Simulation summary

Calculations on CoIn2 (#225) with AM05 yield a formation enthalpy of 0.08 eV/atom. With PET-MAD-S 1.6 (machine-learned potential), we obtain for Y3PdIn5 (#189) a formation enthalpy of -0.74 eV/atom. Calculations on PrRhSi (#129) with r2SCAN meta-GGA (remark: doubtful: the cell isn't fully relaxed) yield a formation enthalpy of -1.10 eV/atom. With DFT (PBEsol), we obtain for SnCu2SeS2 (#12) a formation enthalpy of -0.18 eV/atom. Calculations on ZrSn2Se6 (#164) with r²SCAN+D3(BJ) yield a formation enthalpy of -0.82 eV/atom. Calculations on AgAuB2O4 (#5) with rev-vdW-DF2 yield a formation enthalpy of -1.51 eV/atom. With r²SCAN+rVV10, we obtain for WMo3Se3Te5 (#156) (remark: doubtful: it includes the strain energy of another functional's geometry) a formation enthalpy of -0.38 eV/atom. With MACE-MPA-0 (machine-learned potential), we obtain for ScNiC2 (#38) a formation enthalpy of -0.38 eV/atom. With HSE06 hybrid DFT, we obtain for NbAuIn (#194) a formation enthalpy of -0.03 eV/atom. Calculations on MgIrRuCoC (#47) with DFT-LDA yield a formation enthalpy of -0.06 eV/atom. Calculations on UCuSb2 (#129) with BEEF-vdW yield a formation enthalpy of -0.30 eV/atom. With PBEsol+D3(BJ), we obtain for In2Ga7 (#162) (remark: doubtful: it includes the strain energy of another functional's geometry) a formation enthalpy of 0.02 eV/atom.